Compound	Space group	Case	Functional	Remark	Result
MnS (manganese sulfide)	P6_3/mmc	-1.2% uniaxial strain along [0001]	PBE	doubtful	electronic DOS in a window of about ±0.2 eV centered on the Fermi energy 0.075 states/eV per atom
NiSe	P42/mmc	+3% uniaxial strain along [001]	LDA+SOC	doubtful: the average over energy may be far from the value at the Fermi level itself, and can even change the other way	electronic DOS in a window of about ±0.2 eV centered on the Fermi energy 0.740 states/eV per atom
mercury tin selenide (HgSnSe3)	P3m1	+3.6% uniaxial strain along [11-20], other dimensions held	LDA	-	electronic DOS in a window of about ±0.2 eV centered on the Fermi energy 0.568 states/eV per atom; strain energy Es 7.919 meV atom⁻¹; uniaxial stress (tension positive) 2.800 GPa
Ag5CuSn2	Pmm2	-	optB88-vdW	-	electronic DOS in a window of about ±0.2 eV centered on the Fermi energy 0.291 states/eV per atom
cobalt nickel silicide (CoNi2Si6)	P-3m1	-0.75% biaxial strain in the (0001) plane	LDA	-	electronic DOS in a window of about ±0.2 eV centered on the Fermi energy 0.194 states/eV per atom
Zr2CTl	P6_3/mmc	on the lattice of Zr2CSn	PBE	-	electronic DOS in a window of about ±0.2 eV centered on the Fermi energy 0.311 states/eV per atom
In2PSb	P4/mmm	-	WC	-	electronic DOS in a window of about ±0.2 eV centered on the Fermi energy 0.570 states/eV per atom; mean carrier speed at the Fermi energy 7.581 10⁵ m/s
ordered Zr0.25Hf0.75N	C2/m	-	LDA	-	electronic DOS in a window of about ±0.2 eV centered on the Fermi energy 0.313 states/eV per atom